First-principles data

Crystal; Symmetry; Case; Theory; Remark; Result
HfSiC₂; R3m, #160; neutral vacant hafnium site (Va_Hf), 28-atom host supercell; GGA-PBEsol; -; calculated gap between filled and empty levels 0.000 eV
In₂GaP₂As; Imm2, #44; neutral arsenic interstitial (Asᵢ), 30-atom host supercell; revPBE; -; calculated gap between filled and empty levels 0.000 eV
Zr₄Ru₂N; Fd3̄m, #227; -; r²SCAN; -; calculated gap between filled and empty levels 0.000 eV
SnSi2Ge3; I-4m2; C substituting for Ge (next to 2 Si and 2 Sn), under +1% of biaxial strain in the (001) plane, 1 in 15; optB86b-vdW; -; calculated gap between filled and empty levels 0.139 eV
Pb₆SSe₃Te₂; P3m1, #156; antimony atom occupying a lead lattice site (Sb_Pb) (site 6 of 6), 1 in every 18 substituted; GGA-PBEsol; -; "calculated gap between filled and empty levels 0.000 eV; calculated widest gap near the Fermi level 0.374 eV"
YGaSe3; P3m1; neutral Y vacancy, 35-atom cell; PBE+D3(BJ); doubtful: the moment doesn't fit the electron count, so bands are partly filled on this k-mesh; calculated gap between filled and empty levels 0.000 eV
8H-ZnS; P6₃mc, #186; antimony atom occupying a sulfur lattice site (Sb_S) (site 4 of 4), 12.5% Sb-doped; revPBE; -; calculated gap between filled and empty levels 0.000 eV
ordered Sc₀.₇₅Al₀.₂₅N; Pmmm, #47; neutral scandium-on-aluminum antisite (Sc_Al), in-plane biaxial strain of +0.75%, (100) orientation (pseudocubic {110}), 32-atom simulation cell; DFT-LDA; -; calculated gap between filled and empty levels 0.049 eV
ordered GaP₀.₅As₀.₂₅Sb₀.₂₅; P3m1, #156; -; rSCAN; -; calculated gap between filled and empty levels 0.000 eV
In3GaN4; Pm; Si substituting for N (site 4 of 4), 25% Si; r²SCAN; -; calculated gap between filled and empty levels 0.000 eV
Si7Ge6Sn; Cm; neutral H interstitial, 42-atom cell; HSE; doubtful: the step to a band edge, which was taken from another method's bands, may not hold here; calculated gap between filled and empty levels 0.000 eV
ordered Sn₀.₂Si₀.₃Ge₀.₅; Imm2, #44; phosphorus atom occupying a germanium lattice site (P_Ge) (next to 4 Si), 4% P-doped; GGA-PBE; -; calculated gap between filled and empty levels 0.000 eV
SnSi₅Ge₆; P3m1, #156; -; HSE; -; calculated gap between filled and empty levels 0.077 eV
CaSeO4; I41/a; H substituting for O, 1 in 16; GGA-PBE; -; calculated gap between filled and empty levels 0.952 eV
Sn3GeSi2; P3m1; neutral Ge-on-Sn antisite (next to 3 Si and 1 Sn), 24-atom cell; GGA-PBEsol; -; calculated gap between filled and empty levels 0.000 eV
gamma-InSe; -; tin atom occupying an indium lattice site (Sn_In) (site 2 of 2), 1 in every 14 substituted; vdW-DF; -; calculated gap between filled and empty levels 0.000 eV